First-principles data

[DFT-HSE06] O-Hf glass (33.3 at.% Hf, balance O), Si_Hf center (remark: this method failed its lab check; a learned potential made the glass; the carrier often lies away from the defect): σ of ε(0/-1) − E_VBM over sites = 0.29 eV, σ of ε(-1/-2) − E_VBM over sites = 0.48 eV
[DFT-HSE06] SiN glass (atomic ratio Si:N = 42.9:57.1), Hf_Si center (remark: this method failed its lab check in oxides; a learned potential made the glass; the carrier often lies away from the defect): σ of ε(+1/0) − E_VBM over sites = 0.54 eV, σ of ε(0/-1) − E_VBM over sites = 0.35 eV
[DFT-HSE06] O-Ti glass (33.3 at.% Ti, balance O), Coᵢ center (remark: this method failed its lab check; a learned potential made the glass; the carrier often lies away from the defect): σ of ε(+1/0) − E_VBM over sites = 0.20 eV, σ of ε(+2/0) − E_VBM over sites = 0.05 eV
[DFT-HSE06] O-La-Si glass (18.2 at.% La and 18.2 at.% Si, balance O), V_Si center (remark: this method failed its lab check; a learned potential made the glass): σ of ε(-2/-3) − E_VBM over sites = 0.21 eV, σ of ε(-3/-4) − E_VBM over sites = 0.33 eV, σ of ε(-2/-4) − E_VBM over sites = 0.24 eV